formula; space group; case; method; remark; result
orthorhombic Sc3GaO; Pmmm; -; BEEF-vdW; -; near-Fermi-level density of states (DOS, window half-width ≈ 0.4 eV) 0.601 states/eV per atom
ScCoGe; P-62m; (10-10) surface, 16.5 Å film; DFT-HSE06; doubtful: it includes the strain energy of another functional's geometry; specific surface energy 2.24 J/m²
cubic Fr2PdBr6; Fm-3m; (111) facet, 12.4 Å thick layer; r2SCAN+D3(BJ)+SOC; doubtful: it includes the strain energy of another functional's geometry; specific surface energy 0.15 J/m²
triclinic Y3BiO3; P-1; Se at the O position (site 3 of 3), substitution level 1/12; DFT-PBEsol; -; ΔE_sub 3.61 eV
LaAg2Al3; P6/mmm; Y substituting for La, 1 in 9; r2SCAN-L; doubtful: it includes the strain energy of another functional's geometry; ΔE_sub 0.46 eV
C15 TiCo2; Fd-3m; Ag at the Ti position, substitution level 1/16; r2SCAN-L; -; near-Fermi-level density of states (DOS, window half-width ≈ 0.4 eV) 1.373 states/eV per atom
triclinic Pt3Cu16Au2Zn3; P1; closely spaced dopants; DFT-HSE06; doubtful: it includes the strain energy of another functional's geometry; E_int of the pair (< 0 for attraction) 0.090 eV
rhombohedral CsScS2; R3m; (11-20) facet, 13.4 Å thick layer; HISS; -; calculated min. direct gap 3.362 eV
rhombohedral PbSnTe2; R-3m; (11-20) facet, 9.0 Å thick layer; DFT-r2SCAN; -; specific surface energy 0.24 J/m²
tetragonal CoAgCu4; P4mm; neutral Ag on the Co site, 54-atom supercell, elemental reference states; DFT-PBEsol; -; E_f 0.06 eV
tetragonal Ca2RuNiGe2; P-4m2; -; DFT (LDA); -; near-Fermi-level density of states (DOS, window half-width ≈ 0.4 eV) 0.654 states/eV per atom
orthorhombic HfTi3N; Pmn2_1; -; DFT-PBEsol; -; near-Fermi-level density of states (DOS, window half-width ≈ 0.4 eV) 0.838 states/eV per atom